Relaxed structures from a DFT study of MoO2(acac)2 adsorbed on Mo(321) precovered with 5.4 CH3 per nm²

They can include metastable forms and reference structures, such as a clean host or a free molecule. Learned potentials proposed many of the starting structures, and made any amorphous part.

A slab (C9H27Mo99), relaxed in rev-vdW-DF2 with the first 45 atoms held:
135
Lattice="13.6343 0 0 -5.9991 12.2436 0 0 0 25" pbc="T T F"
Mo 0 0 6
Mo 2.363 1.36 6
Mo 4.727 2.721 6
Mo 7.09 4.081 6
Mo 9.453 5.442 6
Mo -1.818 6.802 6
Mo 0.545 8.162 6
Mo 2.909 9.523 6
Mo 5.272 10.883 6
Mo 9.271 0.291 6.841
Mo 11.635 1.652 6.841
Mo 0.364 3.012 6.841
Mo 2.727 4.373 6.841
Mo 5.09 5.733 6.841
Mo 7.453 7.093 6.841
Mo -3.818 8.454 6.841
Mo -1.454 9.814 6.841
Mo 0.909 11.175 6.841
Mo 4.908 0.583 7.683
Mo 7.272 1.943 7.683
Mo 9.635 3.304 7.683
Mo -1.636 4.664 7.683
Mo 0.727 6.025 7.683
Mo 3.09 7.385 7.683
Mo 5.454 8.745 7.683
Mo 7.817 10.106 7.683
Mo -3.454 11.466 7.683
Mo 0.545 0.875 8.525
Mo 2.909 2.235 8.525
Mo 5.272 3.595 8.525
Mo 7.635 4.956 8.525
Mo 9.998 6.316 8.525
Mo -1.272 7.677 8.525
Mo 1.091 9.037 8.525
Mo 3.454 10.397 8.525
Mo 5.817 11.758 8.525
Mo 9.817 1.166 9.366
Mo 12.18 2.526 9.366
Mo 0.909 3.887 9.366
Mo 3.272 5.247 9.366
Mo 5.636 6.608 9.366
Mo 7.999 7.968 9.366
Mo -3.272 9.328 9.366
Mo -0.909 10.689 9.366
Mo 1.454 12.049 9.366
Mo 3.08 0.107 10.228
Mo 5.447 1.471 10.21
Mo 7.807 2.832 10.204
Mo 10.173 4.195 10.204
Mo -1.087 5.56 10.206
Mo 1.283 6.915 10.224
Mo 3.644 8.286 10.232
Mo 6 9.638 10.239
Mo -5.267 11.001 10.226
Mo 5.825 4.48 11.04
Mo -3.082 7.212 11.046
Mo 12.39 0.42 11.081
Mo 1.109 1.781 11.073
Mo 3.473 3.138 11.052
Mo 8.205 5.867 11.051
Mo -0.696 8.585 11.063
Mo 1.667 9.936 11.087
Mo 4.02 11.306 11.073
Mo -0.916 3.412 11.85
Mo 7.987 0.682 11.862
Mo 10.35 2.069 11.89
Mo 1.463 4.787 11.909
Mo 3.837 6.147 11.905
Mo 6.177 7.497 11.878
Mo 8.561 8.857 11.922
Mo -2.729 10.213 11.876
Mo -0.374 11.58 11.911
Mo 3.66 0.988 12.746
Mo 8.37 3.675 12.723
Mo 10.745 5.04 12.75
Mo -0.535 6.397 12.735
Mo 6.585 10.5 12.747
Mo 6.004 2.333 12.763
Mo 1.846 7.758 12.787
Mo -4.69 11.855 12.836
Mo 4.233 9.156 12.852
Mo 12.818 1.328 13.507
Mo 1.612 2.61 13.484
Mo 3.968 4 13.518
Mo 6.403 5.342 13.462
Mo 8.727 6.686 13.51
Mo -2.579 8.074 13.498
Mo -0.206 9.397 13.515
Mo 2.096 10.862 13.504
Mo 4.536 12.138 13.485
Mo 6.174 0.228 14.273
Mo 8.514 1.593 14.287
Mo 10.911 2.931 14.254
Mo -0.383 4.335 14.298
Mo 1.959 5.601 14.301
Mo 4.362 6.877 14.267
Mo 6.774 8.207 14.316
Mo -4.586 9.656 14.301
Mo -2.125 10.972 14.313
C 0.851 0.937 14.996
C 3.779 10.438 14.958
H 4.291 9.431 15.07
H -4.611 12.199 15.126
C 7.62 6.093 15.45
C -1.344 8.845 15.45
H 1.551 1.691 15.464
H 4.493 11.157 15.454
H 7.064 5.126 15.606
H -1.935 7.902 15.63
H 2.881 10.384 15.624
H -0.039 0.89 15.67
H 4.276 4.08 15.666
C 3.709 5.062 15.745
H 8.657 5.88 15.796
H -0.328 8.622 15.843
C 9.488 2.478 16.109
C 0.429 5.404 16.108
C 7.726 9.47 16.119
H -1.791 9.593 16.149
C -1.223 12.201 16.082
H 5.173 1 16.187
H -0.617 5.76 16.242
H 4.485 5.773 16.163
H 7.182 6.805 16.185
H 3.695 0.093 16.314
H 1.035 6.33 16.275
H 6.651 9.183 16.309
H 7.729 10.555 16.338
H 8.638 3.102 16.445
H 10.394 3.109 16.354
H 3.018 4.896 16.589
H 9.579 1.6 16.774
H 0.671 4.696 16.918
H 8.313 8.948 16.897
H -0.771 11.588 16.879

A slab (C9H27Mo99), relaxed in rev-vdW-DF2 with the first 45 atoms held:
135
Lattice="13.6343 0 0 -5.9991 12.2436 0 0 0 25" pbc="T T F"
Mo 0 0 6
Mo 2.363 1.36 6
Mo 4.727 2.721 6
Mo 7.09 4.081 6
Mo 9.453 5.442 6
Mo -1.818 6.802 6
Mo 0.545 8.162 6
Mo 2.909 9.523 6
Mo 5.272 10.883 6
Mo 9.271 0.291 6.841
Mo 11.635 1.652 6.841
Mo 0.364 3.012 6.841
Mo 2.727 4.373 6.841
Mo 5.09 5.733 6.841
Mo 7.453 7.093 6.841
Mo -3.818 8.454 6.841
Mo -1.454 9.814 6.841
Mo 0.909 11.175 6.841
Mo 4.908 0.583 7.683
Mo 7.272 1.943 7.683
Mo 9.635 3.304 7.683
Mo -1.636 4.664 7.683
Mo 0.727 6.025 7.683
Mo 3.09 7.385 7.683
Mo 5.454 8.745 7.683
Mo 7.817 10.106 7.683
Mo -3.454 11.466 7.683
Mo 0.545 0.875 8.525
Mo 2.909 2.235 8.525
Mo 5.272 3.595 8.525
Mo 7.635 4.956 8.525
Mo 9.998 6.316 8.525
Mo -1.272 7.677 8.525
Mo 1.091 9.037 8.525
Mo 3.454 10.397 8.525
Mo 5.817 11.758 8.525
Mo 9.817 1.166 9.366
Mo 12.18 2.526 9.366
Mo 0.909 3.887 9.366
Mo 3.272 5.247 9.366
Mo 5.636 6.608 9.366
Mo 7.999 7.968 9.366
Mo -3.272 9.328 9.366
Mo -0.909 10.689 9.366
Mo 1.454 12.049 9.366
Mo 3.094 0.116 10.224
Mo 5.453 1.476 10.219
Mo 7.818 2.836 10.22
Mo 10.18 4.196 10.218
Mo -1.094 5.559 10.221
Mo 1.277 6.911 10.222
Mo 3.633 8.281 10.223
Mo 6.003 9.633 10.218
Mo -5.271 11.004 10.218
Mo 12.384 0.405 11.049
Mo 5.832 4.492 11.042
Mo 1.108 1.779 11.069
Mo 3.484 3.149 11.068
Mo 8.209 5.864 11.071
Mo -3.084 7.214 11.055
Mo -0.706 8.587 11.07
Mo 1.646 9.927 11.059
Mo 4.015 11.3 11.068
Mo 7.993 0.684 11.86
Mo 10.362 2.047 11.923
Mo -0.922 3.402 11.859
Mo 1.435 4.772 11.905
Mo 3.822 6.136 11.912
Mo 6.183 7.495 11.864
Mo 8.546 8.863 11.924
Mo -2.732 10.214 11.872
Mo -0.363 11.577 11.93
Mo 8.357 3.702 12.73
Mo -0.535 6.406 12.733
Mo 4.217 9.117 12.749
Mo 6.537 10.521 12.75
Mo 3.635 0.996 12.755
Mo 6.033 2.329 12.774
Mo 10.752 5.032 12.784
Mo 1.817 7.751 12.781
Mo -4.702 11.865 12.781
Mo 1.644 2.659 13.444
Mo 12.879 1.315 13.513
Mo 3.986 4.003 13.458
Mo 6.325 5.373 13.498
Mo 8.71 6.701 13.518
Mo -2.589 8.096 13.501
Mo -0.197 9.419 13.515
Mo 2.136 10.808 13.505
Mo 4.507 12.129 13.506
Mo 6.12 0.205 14.273
Mo 8.563 1.503 14.31
Mo 10.879 2.897 14.292
Mo -0.348 4.218 14.326
Mo 4.332 6.974 14.267
Mo 6.743 8.294 14.31
Mo -4.609 9.733 14.281
Mo -2.19 11.005 14.309
Mo 1.936 5.641 14.363
C 7.56 6.16 15.447
C -1.364 8.897 15.443
C 3.36 11.613 15.437
H -0.498 1.284 15.647
H 6.997 5.208 15.649
H 2.798 10.658 15.643
C -1.032 2.285 15.738
H -1.919 7.941 15.652
H 8.598 5.958 15.8
H -0.332 8.719 15.825
H 4.383 11.423 15.833
C 4.764 0.007 16.081
H 8.892 0.123 16.12
C 9.354 2.758 16.064
H 9.843 3.763 16.142
C 0.344 5.542 16.073
H -0.777 5.575 16.089
H 0.614 6.617 16.134
C 7.661 9.526 16.095
H -1.821 9.645 16.138
H 5.005 1.086 16.205
H -0.245 2.94 16.191
H 8.274 3.006 16.172
C 3.314 6.267 16.187
H 7.131 6.903 16.16
H 7.883 10.608 16.232
H 6.561 9.474 16.299
H -2.333 12.226 16.294
H 4.418 6.34 16.393
H 11.871 2.116 16.549
H 3.06 5.273 16.599
H 2.829 7.042 16.803
H 9.67 2.164 16.937
H 8.176 8.955 16.887
H -0.723 11.678 16.873
H 0.683 5.043 16.994

A slab (C9H27Mo99), relaxed in rev-vdW-DF2 with the first 45 atoms held:
135
Lattice="13.6343 0 0 -5.9991 12.2436 0 0 0 25" pbc="T T F"
Mo 0 0 6
Mo 2.363 1.36 6
Mo 4.727 2.721 6
Mo 7.09 4.081 6
Mo 9.453 5.442 6
Mo -1.818 6.802 6
Mo 0.545 8.162 6
Mo 2.909 9.523 6
Mo 5.272 10.883 6
Mo 9.271 0.291 6.841
Mo 11.635 1.652 6.841
Mo 0.364 3.012 6.841
Mo 2.727 4.373 6.841
Mo 5.09 5.733 6.841
Mo 7.453 7.093 6.841
Mo -3.818 8.454 6.841
Mo -1.454 9.814 6.841
Mo 0.909 11.175 6.841
Mo 4.908 0.583 7.683
Mo 7.272 1.943 7.683
Mo 9.635 3.304 7.683
Mo -1.636 4.664 7.683
Mo 0.727 6.025 7.683
Mo 3.09 7.385 7.683
Mo 5.454 8.745 7.683
Mo 7.817 10.106 7.683
Mo -3.454 11.466 7.683
Mo 0.545 0.875 8.525
Mo 2.909 2.235 8.525
Mo 5.272 3.595 8.525
Mo 7.635 4.956 8.525
Mo 9.998 6.316 8.525
Mo -1.272 7.677 8.525
Mo 1.091 9.037 8.525
Mo 3.454 10.397 8.525
Mo 5.817 11.758 8.525
Mo 9.817 1.166 9.366
Mo 12.18 2.526 9.366
Mo 0.909 3.887 9.366
Mo 3.272 5.247 9.366
Mo 5.636 6.608 9.366
Mo 7.999 7.968 9.366
Mo -3.272 9.328 9.366
Mo -0.909 10.689 9.366
Mo 1.454 12.049 9.366
Mo 3.085 0.112 10.218
Mo 5.448 1.474 10.21
Mo 7.814 2.833 10.207
Mo 10.177 4.194 10.214
Mo -1.083 5.559 10.218
Mo 1.285 6.918 10.224
Mo 3.64 8.286 10.232
Mo 5.995 9.633 10.235
Mo -5.273 11 10.213
Mo 5.825 4.482 11.041
Mo -3.081 7.21 11.048
Mo 12.372 0.41 11.056
Mo 1.106 1.78 11.071
Mo 3.473 3.138 11.054
Mo 8.21 5.863 11.057
Mo -0.696 8.589 11.068
Mo 1.667 9.94 11.089
Mo 4.017 11.306 11.075
Mo 7.988 0.686 11.863
Mo 10.367 2.065 11.903
Mo -0.914 3.41 11.855
Mo 1.458 4.772 11.925
Mo 3.837 6.147 11.905
Mo 6.176 7.498 11.879
Mo 8.557 8.846 11.918
Mo -2.729 10.21 11.866
Mo -0.388 11.589 11.916
Mo 8.379 3.68 12.729
Mo -0.549 6.423 12.734
Mo 6.586 10.507 12.745
Mo -4.697 11.835 12.747
Mo 3.611 0.993 12.755
Mo 6.002 2.338 12.761
Mo 10.766 5.046 12.772
Mo 1.832 7.763 12.786
Mo 4.233 9.165 12.851
Mo 12.856 1.29 13.505
Mo 1.597 2.611 13.512
Mo 3.964 4.015 13.524
Mo 6.405 5.346 13.465
Mo 8.735 6.692 13.515
Mo -2.584 8.099 13.498
Mo -0.205 9.411 13.519
Mo 2.086 10.868 13.506
Mo 4.539 12.154 13.49
Mo 6.161 0.246 14.267
Mo 8.507 1.593 14.296
Mo 10.871 2.923 14.263
Mo -0.342 4.242 14.316
Mo 1.955 5.618 14.299
Mo 4.369 6.889 14.262
Mo 6.777 8.217 14.319
Mo -4.605 9.713 14.28
Mo -2.176 11.022 14.306
C 3.776 10.449 14.955
H 4.289 9.443 15.07
C 0.452 2.078 15.439
C -1.373 8.882 15.443
C 7.618 6.112 15.453
H 4.483 11.169 15.46
H -0.11 1.124 15.644
H 7.061 5.146 15.614
H -1.943 7.934 15.649
H 2.872 10.39 15.615
H 4.267 4.107 15.679
C 3.704 5.091 15.746
H 1.479 1.887 15.825
H 8.653 5.902 15.808
H -0.349 8.687 15.834
C 9.459 2.505 16.123
H -0.009 2.83 16.126
C 0.435 5.49 16.077
C 7.7 9.49 16.102
H -1.829 9.639 16.129
C -1.258 12.222 16.071
H 5.192 1.002 16.165
H -0.643 5.74 16.19
H 4.481 5.804 16.159
H 0.929 6.493 16.151
H 7.176 6.829 16.183
H 3.671 0.175 16.306
H 6.612 9.315 16.316
H 7.812 10.582 16.265
H 8.574 3.086 16.444
H 10.321 3.194 16.363
H 3.007 4.94 16.588
H 9.591 1.641 16.799
H 0.756 4.894 16.947
H 8.267 8.952 16.883
H -0.828 11.596 16.871

A slab (C9H27Mo99), relaxed in rev-vdW-DF2 with the first 45 atoms held:
135
Lattice="13.6343 0 0 -5.9991 12.2436 0 0 0 25" pbc="T T F"
Mo 0 0 6
Mo 2.363 1.36 6
Mo 4.727 2.721 6
Mo 7.09 4.081 6
Mo 9.453 5.442 6
Mo -1.818 6.802 6
Mo 0.545 8.162 6
Mo 2.909 9.523 6
Mo 5.272 10.883 6
Mo 9.271 0.291 6.841
Mo 11.635 1.652 6.841
Mo 0.364 3.012 6.841
Mo 2.727 4.373 6.841
Mo 5.09 5.733 6.841
Mo 7.453 7.093 6.841
Mo -3.818 8.454 6.841
Mo -1.454 9.814 6.841
Mo 0.909 11.175 6.841
Mo 4.908 0.583 7.683
Mo 7.272 1.943 7.683
Mo 9.635 3.304 7.683
Mo -1.636 4.664 7.683
Mo 0.727 6.025 7.683
Mo 3.09 7.385 7.683
Mo 5.454 8.745 7.683
Mo 7.817 10.106 7.683
Mo -3.454 11.466 7.683
Mo 0.545 0.875 8.525
Mo 2.909 2.235 8.525
Mo 5.272 3.595 8.525
Mo 7.635 4.956 8.525
Mo 9.998 6.316 8.525
Mo -1.272 7.677 8.525
Mo 1.091 9.037 8.525
Mo 3.454 10.397 8.525
Mo 5.817 11.758 8.525
Mo 9.817 1.166 9.366
Mo 12.18 2.526 9.366
Mo 0.909 3.887 9.366
Mo 3.272 5.247 9.366
Mo 5.636 6.608 9.366
Mo 7.999 7.968 9.366
Mo -3.272 9.328 9.366
Mo -0.909 10.689 9.366
Mo 1.454 12.049 9.366
Mo 3.069 0.116 10.223
Mo 5.45 1.467 10.213
Mo 7.803 2.835 10.207
Mo 10.175 4.194 10.203
Mo -1.088 5.557 10.215
Mo 1.286 6.916 10.224
Mo 3.646 8.282 10.229
Mo 6.001 9.639 10.239
Mo -5.264 11.001 10.231
Mo 5.829 4.48 11.042
Mo 12.388 0.415 11.075
Mo 1.107 1.786 11.078
Mo 3.473 3.136 11.06
Mo 8.204 5.863 11.054
Mo -3.079 7.221 11.052
Mo -0.697 8.573 11.062
Mo 1.669 9.938 11.074
Mo 4.02 11.302 11.074
Mo 10.35 2.066 11.832
Mo 7.991 0.693 11.908
Mo -0.925 3.416 11.878
Mo 1.459 4.787 11.907
Mo 3.839 6.144 11.904
Mo 6.183 7.492 11.877
Mo 8.558 8.86 11.93
Mo -2.712 10.228 11.902
Mo -0.384 11.567 11.854
Mo 8.4 3.667 12.737
Mo -0.535 6.405 12.737
Mo 6.583 10.502 12.744
Mo 3.677 0.984 12.759
Mo 5.99 2.338 12.761
Mo 10.746 5.041 12.754
Mo 1.843 7.757 12.786
Mo -4.704 11.867 12.841
Mo 4.232 9.155 12.854
Mo 12.814 1.322 13.485
Mo 1.597 2.619 13.497
Mo 3.973 3.995 13.52
Mo 6.403 5.335 13.471
Mo 8.741 6.684 13.511
Mo -2.577 8.064 13.507
Mo -0.18 9.417 13.502
Mo 2.091 10.84 13.49
Mo 4.523 12.155 13.492
Mo 8.552 1.569 14.248
Mo -2.11 10.998 14.223
Mo 6.187 0.235 14.318
Mo 10.906 2.931 14.299
Mo 1.958 5.599 14.291
Mo 4.371 6.879 14.267
Mo 6.771 8.194 14.314
Mo -4.622 9.641 14.303
Mo -0.4 4.298 14.354
C 0.832 0.931 14.988
C 3.772 10.435 14.953
H 4.298 9.436 15.071
H -4.617 12.199 15.117
C -1.358 8.98 15.444
H 1.529 1.686 15.461
C 7.621 6.1 15.45
H 4.474 11.166 15.451
H 7.077 5.127 15.61
H 2.875 10.37 15.619
H -0.059 0.869 15.66
H 4.272 4.095 15.694
H -2.002 8.081 15.672
C 3.707 5.076 15.751
H 8.661 5.894 15.792
H -0.361 8.728 15.866
C 0.446 5.648 16.041
C 7.144 1.128 16.132
H -0.575 6.065 16.119
H 1.088 6.573 16.055
C 7.708 9.47 16.122
H -1.766 9.791 16.112
C -1.65 3.483 16.227
H 4.471 5.793 16.178
H 7.182 6.808 16.189
H 8.002 1.829 16.349
H 6.641 9.158 16.315
H 7.691 10.555 16.338
H 11.321 2.592 16.433
H 6.254 1.703 16.455
H 2.99 4.924 16.576
H -0.7 3.188 16.706
H 7.296 0.272 16.813
H -2.085 4.326 16.788
H 8.311 8.96 16.896
H 0.674 5.078 16.956

A slab (C19H41Mo100O6), relaxed in rev-vdW-DF2 with the first 45 atoms held:
166
Lattice="13.6343 0 0 -5.9991 12.2436 0 0 0 27.5" pbc="T T F"
Mo 0 0 6
Mo 2.363 1.36 6
Mo 4.727 2.721 6
Mo 7.09 4.081 6
Mo 9.453 5.442 6
Mo -1.818 6.802 6
Mo 0.545 8.162 6
Mo 2.909 9.523 6
Mo 5.272 10.883 6
Mo 9.271 0.291 6.841
Mo 11.635 1.652 6.841
Mo 0.364 3.012 6.841
Mo 2.727 4.373 6.841
Mo 5.09 5.733 6.841
Mo 7.453 7.093 6.841
Mo -3.818 8.454 6.841
Mo -1.454 9.814 6.841
Mo 0.909 11.175 6.841
Mo 4.908 0.583 7.683
Mo 7.272 1.943 7.683
Mo 9.635 3.304 7.683
Mo -1.636 4.664 7.683
Mo 0.727 6.025 7.683
Mo 3.09 7.385 7.683
Mo 5.454 8.745 7.683
Mo 7.817 10.106 7.683
Mo -3.454 11.466 7.683
Mo 0.545 0.875 8.525
Mo 2.909 2.235 8.525
Mo 5.272 3.595 8.525
Mo 7.635 4.956 8.525
Mo 9.998 6.316 8.525
Mo -1.272 7.677 8.525
Mo 1.091 9.037 8.525
Mo 3.454 10.397 8.525
Mo 5.817 11.758 8.525
Mo 9.817 1.166 9.366
Mo 12.18 2.526 9.366
Mo 0.909 3.887 9.366
Mo 3.272 5.247 9.366
Mo 5.636 6.608 9.366
Mo 7.999 7.968 9.366
Mo -3.272 9.328 9.366
Mo -0.909 10.689 9.366
Mo 1.454 12.049 9.366
Mo 3.09 0.109 10.232
Mo 5.442 1.469 10.23
Mo 7.831 2.83 10.212
Mo 10.174 4.196 10.219
Mo -1.106 5.546 10.212
Mo 1.274 6.923 10.213
Mo 3.626 8.293 10.223
Mo 6.004 9.644 10.202
Mo -5.276 11.001 10.236
Mo 5.844 4.496 11.03
Mo -0.707 8.573 11.019
Mo 12.394 0.415 11.068
Mo 1.122 1.772 11.083
Mo 3.47 3.137 11.063
Mo 8.21 5.852 11.059
Mo -3.075 7.221 11.056
Mo 1.666 9.939 11.063
Mo 4.052 11.308 11.092
Mo -0.92 3.43 11.834
Mo 6.156 7.49 11.824
Mo 7.994 0.682 11.875
Mo 10.371 2.038 11.935
Mo 1.45 4.79 11.88
Mo 3.816 6.141 11.899
Mo 8.522 8.851 11.87
Mo -2.707 10.224 11.908
Mo -0.381 11.555 11.875
Mo 6.067 2.326 12.712
Mo 8.363 3.67 12.75
Mo -0.511 6.417 12.707
Mo 10.761 5.016 12.823
Mo 1.831 7.773 12.774
Mo 4.226 9.102 12.755
Mo 6.589 10.515 12.824
Mo -4.615 11.87 12.773
Mo 3.724 0.953 12.875
Mo 4.001 3.974 13.425
Mo 2.225 10.815 13.429
Mo 1.582 2.727 13.467
Mo 6.365 5.349 13.498
Mo 8.654 6.758 13.454
Mo -2.519 8.009 13.453
Mo -0.223 9.432 13.504
Mo 12.939 1.289 13.583
Mo 4.47 12.183 13.558
Mo 6.257 0.061 14.3
Mo 10.941 2.867 14.307
Mo -0.309 4.217 14.305
Mo 4.393 6.826 14.306
Mo 6.684 8.329 14.332
Mo -4.49 9.696 14.306
Mo 8.491 1.61 14.395
Mo 1.911 5.724 14.375
Mo -2.17 10.965 14.47
O 6.318 11.756 14.502
C 3.286 2.313 14.885
C 10.284 6.352 14.942
H 3.735 1.279 15.027
H 10.766 5.334 15.034
H 3.983 3.001 15.434
H -2.608 7.042 15.424
H 2.346 2.283 15.494
H 6.661 4.925 15.595
H 9.4 6.325 15.629
H 0.256 9.41 15.577
C -0.252 10.425 15.714
H -0.344 1.495 15.761
C -1.006 2.395 15.799
C 5.751 5.574 15.775
C 0.247 5.654 16.038
Mo 7.09 10.5 16.047
H 0.628 11.087 15.978
H 5.745 1.121 16.089
C 6.819 1.478 16.054
H 6.702 2.57 16.119
C 9.432 2.824 16.115
H -0.853 5.425 16.076
H 0.255 6.755 16.078
H 10.282 3.554 16.224
C 2.987 6.782 16.156
O 6.468 8.671 16.19
H -0.338 3.15 16.288
H 8.557 3.468 16.293
H 5.026 4.914 16.28
H 3.893 7.424 16.331
O -4.69 9.577 16.299
H 2.71 9.969 16.29
H 2.156 7.47 16.371
C -3.347 9.999 16.417
H 6.11 6.334 16.486
O 5.12 11.02 16.5
H 11.89 2.131 16.579
O -5.405 12.142 16.584
H -1.761 8.467 16.688
H -0.757 10.313 16.682
C -3.141 11.4 16.779
H 3.037 6.004 16.939
C 1.812 0.072 16.983
H 7.269 1.108 16.991
H 9.553 2.125 16.961
H 0.674 5.247 16.97
H 2.636 11.571 17.04
C -2.594 8.939 17.226
C 2.939 10.529 17.218
H -2.225 11.632 17.329
C 4.417 10.462 17.434
H 1.461 2.155 17.454
H -3.31 8.152 17.498
C 2.05 1.302 17.82
H 3.113 1.575 17.858
H 2.366 10.104 18.052
H -2.199 9.369 18.161
O 7.246 10.249 18.152
C 4.939 9.848 18.573
H 1.706 1.092 18.847
C 6.303 9.852 18.916
H 4.232 9.444 19.297
H 7.347 8.475 20.161
C 6.74 9.386 20.278
H 7.386 10.147 20.737
H 5.893 9.172 20.94

A slab (C19H41Mo100O6), relaxed in rev-vdW-DF2 with the first 45 atoms held:
166
Lattice="13.6343 0 0 -5.9991 12.2436 0 0 0 27.5" pbc="T T F"
Mo 0 0 6
Mo 2.363 1.36 6
Mo 4.727 2.721 6
Mo 7.09 4.081 6
Mo 9.453 5.442 6
Mo -1.818 6.802 6
Mo 0.545 8.162 6
Mo 2.909 9.523 6
Mo 5.272 10.883 6
Mo 9.271 0.291 6.841
Mo 11.635 1.652 6.841
Mo 0.364 3.012 6.841
Mo 2.727 4.373 6.841
Mo 5.09 5.733 6.841
Mo 7.453 7.093 6.841
Mo -3.818 8.454 6.841
Mo -1.454 9.814 6.841
Mo 0.909 11.175 6.841
Mo 4.908 0.583 7.683
Mo 7.272 1.943 7.683
Mo 9.635 3.304 7.683
Mo -1.636 4.664 7.683
Mo 0.727 6.025 7.683
Mo 3.09 7.385 7.683
Mo 5.454 8.745 7.683
Mo 7.817 10.106 7.683
Mo -3.454 11.466 7.683
Mo 0.545 0.875 8.525
Mo 2.909 2.235 8.525
Mo 5.272 3.595 8.525
Mo 7.635 4.956 8.525
Mo 9.998 6.316 8.525
Mo -1.272 7.677 8.525
Mo 1.091 9.037 8.525
Mo 3.454 10.397 8.525
Mo 5.817 11.758 8.525
Mo 9.817 1.166 9.366
Mo 12.18 2.526 9.366
Mo 0.909 3.887 9.366
Mo 3.272 5.247 9.366
Mo 5.636 6.608 9.366
Mo 7.999 7.968 9.366
Mo -3.272 9.328 9.366
Mo -0.909 10.689 9.366
Mo 1.454 12.049 9.366
Mo 3.096 0.116 10.215
Mo 5.457 1.478 10.222
Mo 7.802 2.828 10.239
Mo 10.179 4.196 10.223
Mo -1.093 5.564 10.205
Mo 1.284 6.914 10.223
Mo 3.615 8.273 10.23
Mo 5.999 9.629 10.198
Mo -5.28 10.996 10.21
Mo 12.383 0.406 11.028
Mo 3.489 3.124 11.046
Mo 1.109 1.766 11.067
Mo 5.85 4.482 11.087
Mo 8.188 5.841 11.061
Mo -3.064 7.238 11.066
Mo -0.701 8.586 11.051
Mo 1.645 9.95 11.074
Mo 4 11.289 11.074
Mo 1.446 4.774 11.843
Mo 8.005 0.724 11.912
Mo 10.399 2.045 11.867
Mo -0.908 3.403 11.903
Mo 3.813 6.098 11.925
Mo 6.176 7.463 11.857
Mo 8.536 8.854 11.876
Mo -2.773 10.232 11.888
Mo -0.352 11.607 11.884
Mo 10.756 5.056 12.708
Mo 4.264 9.111 12.715
Mo 6.577 10.492 12.725
Mo 3.672 0.941 12.773
Mo 8.477 3.716 12.799
Mo -0.52 6.401 12.751
Mo -4.737 11.846 12.766
Mo 6.032 2.384 12.867
Mo 1.823 7.8 12.856
Mo 1.598 2.642 13.432
Mo -0.308 9.506 13.424
Mo 3.893 3.98 13.507
Mo 8.775 6.768 13.485
Mo -2.554 8.103 13.488
Mo 4.523 12.117 13.451
Mo 12.869 1.249 13.58
Mo 2.164 10.788 13.604
Mo 6.433 5.347 13.678
Mo 8.588 1.57 14.248
Mo 10.978 2.804 14.349
Mo -0.4 4.288 14.262
Mo 4.299 6.92 14.265
Mo 6.753 8.259 14.295
Mo -2.211 11.134 14.344
Mo 6.195 0.133 14.363
Mo -4.654 9.714 14.382
Mo 1.905 5.494 14.452
O 5.599 3.613 14.575
H 1.72 7.928 14.916
C 1.28 8.991 14.882
O 6.078 6.694 15.406
C -3.593 7.503 15.437
H 0.285 8.848 15.395
C 3.71 10.968 15.374
H 4.74 11.411 15.455
H 1.901 9.557 15.597
H 3.91 9.911 15.629
H 9.457 6.57 15.662
C 12.304 1.298 15.801
H -2.549 7.271 15.751
H 12.324 0.223 16.046
C 7.146 1.337 16.035
H 7.764 2.284 16.048
C -1.865 4.314 16.006
H 10.653 4.317 16.045
Mo 4.995 5.02 16.029
O 3.271 6.222 16.043
C -3.808 11.124 16.038
H -1.628 5.395 16.083
H -3.973 8.27 16.142
H 6.196 9.308 16.117
C 7.31 9.476 16.134
H -4.774 11.644 16.088
H -3.114 12.006 16.054
H 11.322 1.64 16.236
C -0.747 11.35 16.211
H 3.132 11.443 16.186
H 6.154 1.758 16.285
H -1.326 10.404 16.336
H 1.815 1.593 16.449
H -0.547 1.805 16.382
H 7.364 10.536 16.404
H 0.29 11.036 16.436
C 1.952 5.979 16.537
C 1.679 4.562 16.737
O 6.766 4.307 16.826
H 7.496 0.722 16.88
O 3.868 3.536 16.888
H -1.494 3.799 16.91
C 2.578 3.503 16.996
H 7.692 8.861 16.968
H -3.627 10.579 16.98
H -1.075 12.051 16.994
H 0.653 4.362 17.061
H 9.153 3.542 17.205
H 1.659 8.014 17.21
C 2.023 2.162 17.374
C 1.442 6.986 17.524
H 0.352 6.879 17.637
C 7.468 4.723 17.821
O 4.914 6.068 17.83
H 1.085 2.237 17.941
H 2.767 1.598 17.951
C 8.695 3.912 18.132
H 1.911 6.819 18.511
C 7.128 5.807 18.642
C 5.865 6.403 18.629
H 8.403 3.029 18.726
H 9.43 4.488 18.708
H 5.324 8.423 19.044
H 7.838 6.114 19.407
C 5.514 7.492 19.604
H 4.584 7.236 20.131
H 6.313 7.671 20.333
